First-principles data

## full-Heusler Ru$_{2}$ZrSn
hybrid DFT (HSE06) results
calculated band gap: 0.49 eV

## GaAlSiO$_{4}$ (R3c, #161)
hybrid DFT (HSE06) results
calculated band gap: 4.46 eV

## Cr3MnB8 (Pm), (100) surface
DFT (r2SCAN) results
surface energy per unit area: 2.52 J/m^2

## CaGdCo$_{4}$As$_{4}$ (P4/mmm, #123), (103) surface
DFT (r2SCAN) results
workfunction: 4.02 eV

## double perovskite strontium aluminum tantalate, temperature: 300
DFT (r2SCAN) results
κ$_{L}$ along c at 300 K (r2SCAN-BTE): 9.20 W/mK

## MgAu$_{2}$O$_{4}$ (C2/c, #15), (010) surface
DFT (r2SCAN) results
surface energy per unit area: 0.54 J/m^2

## Sn$_{3}$As$_{2}$ (R-3m, #166)
vdW-DF3-opt2 results
total magnetic moment per atom: 0.00 μ_B/atom

## CaZn$_{7}$O$_{8}$ (P3m1, #156)
DFT (r2SCAN) results
mass density: 5.24 g/cm^3
energy above the convex hull of competing phases: 39 meV/atom
E$_{coh}$ per atom: 3.99 eV per atom